DFT results

| Crystal | System | Theory | Remark | Result |
|---|---|---|---|---|
| Ir(111), with a quarter layer of O in fcc hollows (2×2) | Mg atom (bonded to 6 C, and to O and Ir of the surface) of intact adsorbed MgCp2, coverage 0.98 per nm² | PBEsol ΔSCF on r2SCAN+rVV10 geometries | not checked against measurements; partly dissociated, with a bond stretched by over 18% | core-level Mg 2p3/2 binding-energy shift (relative to Mg bonded to 10 C in gaseous MgCp2, after adding the adsorbate-free surface's work function) -0.26 eV |
| single Ru adatom on the Co_0.75Au_0.25 top layer of Co(0001) | - | RPBE | the same calculation in r2SCAN+rVV10 missed its lab check on metal adatoms; the added element's arrangement is assumed | adsorption energy relative to the free atom (negative = bound) -4.395 eV |
| a-Si$_3$N$_4$ with 4.3 NH$_2$/nm² and 4.3 NH/nm² | reaction N-H* + Mo(PhEt)2 → N-Mo(PhEt)(PhEt·H)* (Mo(PhEt)2 = bis(ethylbenzene)molybdenum), 1.16 nm² surface unit cell | HSE06-D3(BJ)//r2SCAN+rVV10 | r2SCAN+rVV10 missed its lab check on barriers; a lower path may exist; crowded by its periodic images; its edge-sharing tetrahedra may be unusually reactive; one patch of a glass that a learned potential made; the slab has a lower form | activation energy from the adsorbed state 2.02 eV |
| an α-In2Se3-type monolayer of In2Se3 | at +2% biaxial strain, uniform polarization reversal at fixed lattice, starting with the fourfold metal below and sixfold above, s is the path length over all atoms | r2SCAN+rVV10 | not checked against measurements | height of the middle anion above the metals' mean at s = 0.27 Å 0.42 Å; height of the middle anion above the metals' mean at s = 0.55 Å 0.40 Å; height of the middle anion above the metals' mean at s = 0.83 Å 0.37 Å; height of the middle anion above the metals' mean at s = 1.12 Å 0.33 Å; height of the middle anion above the metals' mean at s = 1.4 Å 0.27 Å; height of the middle anion above the metals' mean at s = 1.69 Å 0.21 Å |
| the reaction Ru(Me-amd)2(CO)2* → Ru(Me-amd)(CO)2* + Me-amd* on Ru(10-15) | Me-amd: N,N'-dimethylacetamidinate | optB88-vdW//rev-vdW-DF2 | the same calculation in rev-vdW-DF2 missed its lab check | forward activation barrier from the adsorbed reactant 0.08 eV; transition-state energy relative to the gas-phase reactant -5.47 eV |
| t-ZrO$_2$ (101) slab in vacuum (P42/nmc, 5 cation layers) | indexed with a = 3.6 Å, b = 3.6 Å, c = 5.2 Å, coverage of 1 H$_2$O per 45 Å² on each surface | r2SCAN+rVV10 | not checked against measurements | surface stress component parallel to the 7.19 Å lattice vector (positive = tensile) 2.16 N/m; surface stress f$_⊥$ (perpendicular to the 7.19 Å cell edge, positive for tension) 3.24 N/m; magnitude of the surface stress f$_{xy}$ (x along the 7.19 Å cell edge) 0.99 N/m |
| m-hafnium oxide | iron substitutional on hafnium, charge -2, spin 2, about C1 symmetry, nucleus: O with 2 Hf at 1.98 to 2.05 Å and 1 Fe at 2.09 Å, 2.09 Å from the atom with the most spin | HSE06 | - | oxygen-17 hyperfine interaction tensor eigenvalue closest to zero -7.84 MHz; oxygen-17 hyperfine interaction tensor eigenvalue with the middle absolute value -9.14 MHz; ¹⁷O principal hyperfine coupling constant (largest in magnitude) -13.0 MHz; core correction A$_{1c}$ to the ¹⁷O Fermi-contact hyperfine coupling 0.90 MHz |
| bare TiN(100) surface | MoCl5 adsorbed on a full inhibitor layer of 1,2,4-triazole (bound by triazole → C2H2N3* + ½ H2; 5.6 per nm²), 1.78 nm² surface unit cell | rev-vdW-DF2//r2SCAN+rVV10 | not checked against measurements; its electronic state is in doubt | adsorption energy for molecular (undissociated) adsorption, negative if favourable -1.23 eV |
| [WO$_3$F(OH)]²⁻ dissolved in water | distorted trigonal bipyramidal, singlet | ωB97M-V/SMD//B3LYP-D4 with no outer waters | - | HOMO energy -9.617 eV; ε$_{LUMO}$ (orbital may be diffuse) 1.055 eV; gas-to-solution transfer energy (continuum solvent model) -912.7 kJ mol⁻¹; dipole moment in the center-of-mass frame 3.04 D |
| amorphous In-Zn oxide (In:Zn = 1:1) | Zn atom (bonded to 4 O; 3.40 Å from the defect) at interstitial H (charge -1; as H on metal; nearest metals Zn at 1.7 Å, In at 1.8 Å, Zn at 2.7 Å, Zn at 2.8 Å and Zn at 2.8 Å) | r2SCAN | not checked against measurements; a learned potential made the glass; usually not the lowest form at this charge; without the cell's charged background, about 0.2 eV higher per unit of positive charge; with the core hole its sign may differ | initial-state ΔBE(Zn 1s) vs. the Zn mean in the defect-free film -0.03 eV; initial-state contribution to the Zn 1s binding energy shift, referenced to the same atom with no defect present -0.26 eV |
| Si–Si bond-breaking reaction between liquid water and an edge SiHF-Si unit of the H-saturated Si10 cage representing a silicon (100) facet | associative route in pure H₂O, 3 explicit waters in addition to the reactants | ωB97M-V/SMD//B3LYP-D4 | this method missed its lab check; the change with temperature is unreliable | Gibbs free energy barrier at 80 °C (largest rise from the reactants or any preceding minimum) 82.0 kJ mol⁻¹; common logarithm of the transition-state theory (TST) rate per bond per second in pure water at 80 °C 0.7; Gibbs free energy barrier at 160 °C (largest rise from the reactants or any preceding minimum) 95.5 kJ mol⁻¹; common logarithm of the transition-state theory (TST) rate per bond per second in pure water at 160 °C 1.4 |
| gas-phase dissociation Et2S⁺ → CH3CH2SCH2 + CH3⁺ | parent molecule: diethyl sulfide | ωB97M-V//ωB97X-D3(BJ) | not checked against measurements | 0 K dissociation energy 4.88 eV |
| gas-phase dissociative electron attachment e⁻ + guan → (CH3)2CHNCNCH(CH3)2⁻ + NMe2 | parent molecule: the neutral radical of the N,N'-diisopropyl-2-dimethylamidoguanidinato ligand | B2GP-PLYP-D3(BJ)//ωB97X-D3(BJ) | not checked against measurements | thermochemical reaction threshold ΔE(0 K) 1.06 eV |
| gas-phase dissociation Ru(CO)4(SMe2) → Ru(CO)3(SMe2) + CO | - | B2GP-PLYP-D3(BJ)//ωB97X-D3(BJ) | not checked against measurements | BDE at 0 K 1.26 eV |
| antisite Si (Zr site, 1.1 Å deep) in Si-terminated ZrSi$_2$(021) | axes c < a < b | r2SCAN+rVV10 on rescaled rev-vdW-DF2 geometries | the same calculation in rev-vdW-DF2 missed its lab check on pure metals; reference state: metastable, as a structure with a displaced host atom lies lower | E$_{seg}$ (vs. equivalent site 4.6 Å deep, negative when this site is preferred) -1.39 eV |
| second intermediate in the aqueous cleavage of the Si-N bond of Si(OSi(OH)3)(OH)2-NHSiH3 (a cluster model of nitride with silica on it) by F⁻ | 3 further explicit waters, etchant at 1 mol/L, associative path; at this point: adduct | B3LYP-D4/C-PCM | - | distance between the central Si and the leaving N 1.972 Å; Si–F bond distance (new bond) 1.735 Å; ∠(new ligand–central atom–leaving group) 177 degrees |